| formula | space group | case | method | energy relative to the R3 ordering [meV/atom] |
|---|---|---|---|---|
| ScIn$_3$O$_6$ | R-3, no. 148 | R-3 order with 12% unlike pairs | DFT (PBE) | -6.263 |